RPBE on r2SCAN+rVV10 geometries gives a shorted capacitor of polar (Pca21) Hf0.5Zr0.5O2 (001) between Si-ended CoSi2(001) electrodes (8 cation planes thick, ordered alloy, fluorite-type CoSi2 strained to fit the film, abrupt single-domain model, polarization counted from cubic fluorite, with 1/2 F added for each outermost cation at its top interface, polarized away from the top interface) (remark: not checked against measurements; the electrode is strained by up to 5.1%; an electrode reconstructed) an electron barrier shift ΔΦ<sub>e</sub> at the upper interface (nonstoichiometric minus stoichiometric) of -0.01 eV.

r2SCAN+rVV10 gives the band of the C-C stretch of CH3 bonded to C (the lower in wavenumber of 2 such; 2 modes per cell) at the reacting site after the step O-SiMe3* + [AlMe2(OiPr)]2 → O-Al2Me3(OiPr)2* + SiMe4 (earlier: SiMe3(NMe2) binds at O-H and loses NMe2 as HNMe2) on low-cristobalite SiO<sub>2</sub>(101) (single-silanol coverage: 4.9 nm⁻²) (cell area 1.6 nm²) (remark: the product may have lower forms) a bond length averaged over the stretching bonds of 1.514 Å, an interatomic force constant along the bond axis, from the Cartesian Hessian of 19.0 eV/Å² and a portion of the band attributable to the stated motion of 63 %.

r2SCAN+rVV10//rev-vdW-DF2 gives the reaction H2* → 2 H* on Ru(0001) precovered with 1.9 Me-amd per nm² (1.59 nm² cell, Me-amd: N,N'-dimethylacetamidinate) (remark: the same calculation in rev-vdW-DF2 missed its lab check on clean surfaces' barriers; the clean surface's cell may differ in width) a transition-state destabilisation relative to the clean surface, both energies referenced to the gas (positive = less stable) of 0.20 eV.

RPBE//r2SCAN+rVV10 predicts that the reaction Br(g) → Br(surface) on initially bare ZrN(100), after adsorbing 2.4 Br per nm² (0.84 nm² cell) (remark: not checked against measurements) has a cumulative average reaction energy up to this coverage, starting from zero of -3.58 eV.

PBEsol predicts that the 8-formula-unit SrTiO<sub>3</sub> perovskite supercell with 4 Ca substituted for Sr and 4 Hf for Ti (P1, one SQS, σ<sub>ij</sub> = 0) (remark: not checked against measurements) has a calculated energy gap of 2.72 eV.

optB86b-vdW predicts that a stack of MoS2, WS2 and MoS2 (bottom to top) in AbA BaB AbA stacking (sites lettered from the bottom, anions in capitals, strained to a common lattice) (remark: not checked against measurements; this method probably binds layers somewhat too strongly) has a per-interface interlayer cohesive energy of 25.24 meV/Å^2.

rev-vdW-DF2 predicts that an ordered monolayer of the phosphonic acid C7H9O3P (R-PO(OH)2 → RPO3H* + ½ H2, R = benzyl) on bare (110)-oriented RuAl surface (molecular coverage 3.99 nm⁻², 2 per periodic cell) (remark: r2SCAN+rVV10's magnetism here may be an artefact) has a mean molecule–substrate bond count of 2 per molecule, a bond length ⟨r(O_mol–Ru_surf)⟩ of 2.25 Å and a bond length ⟨r(O_mol–Al_surf)⟩ of 1.89 Å.

HSE06-D3(BJ)//r2SCAN+rVV10 predicts that the etch step (*Si)(*SiH)SiF2 + F2(g) → (*SiH)SiF3 + *SiF (F2 breaking the Si-Si back bond; once the site has reacted with 1 HF) on Si(110), with one H on each top Si atom (1.25 nm² cell) (remark: its k-points omit Γ, so the gap may be too wide) has a calculated thin-slab bandgap (before the etch step, surface states included) of 2.49 eV, a highest occupied level of the slab relative to the vacuum level before reaction of -5.75 eV, a position of the slab's lowest empty level prior to reaction, with the vacuum level set to zero of -3.26 eV, a calculated band gap E<sub>g</sub> of the thin slab after reaction (surface states included, any gas-phase product removed) of 2.52 eV, a vacuum-referenced energy of the slab's highest occupied state after reaction and desorption of any volatile product of -6.12 eV and a vacuum-referenced energy of the slab's lowest unoccupied state after reaction and desorption of any volatile product of -3.60 eV.

DD-PBE0 on HSE06 geometries predicts that the O<sub>N</sub>–Li<sub>Al</sub> complex in aluminum nitride (AlN) (charge 0, spin 1/2, about Cs symmetry, nucleus: Li with 3 N at 1.92 to 2.35 Å and 1 O at 2.03 Å, part of the defect, 2.35 Å from the atom with the most spin) has an a<sub>iso</sub>(⁷Li) of -8.13 MHz, a dipolar HFCC A<sub>dip</sub> of ⁷Li (A∥ = A<sub>iso</sub> + 2A_dip) of 2.68 MHz and a ∫(ρ↑ − ρ↓) dV over the atom's Voronoi cell of 0.023 electrons.

RPBE on rescaled r2SCAN geometries gives Cl trapped at a vacancy of Ti in Ti5Si3 in P63/mcm (the lowest of the inequivalent Ti sites, Cl next to 5 Ti, including the vacancy's formation, Cl taken from Cl2 gas, removed Ti referred to the pure element) (remark: not checked against measurements; a site further from the vacancy may bind it more) an E<sub>sol</sub> (no ZPE) of 1.54 eV and a solution energy E<sub>sol</sub> with r²SCAN ZPE of 1.58 eV.

HISS predicts that a Ga dangling bond back-bonded to three N atoms near the interface of SiO<sub>2</sub> on the polar faces of GaN (0.7 Å into the GaN from interface 1, the Ga face, (0001), of GaN against SiO2, total charge 0, reaction: among the atoms of Ga-H + H′2, a step that breaks Ga-O, Ga-H and H-H and forms Ga-H and H-H) (remark: one path at one site in one model; a more direct path may be much lower; not checked against measurements) has a transition state (TS) energy with the non-interacting neutral passivated defect and H<sub>2</sub> gas molecule as the reference of 0.97 eV.

CCSD(T)//ωB97X-D3(BJ) gives the gas-phase dissociation ScCl2(OSiMe3) → ScCl(OSiMe3) + Cl (remark: not checked against measurements) a dissociation energy at 0 K of 5.33 eV.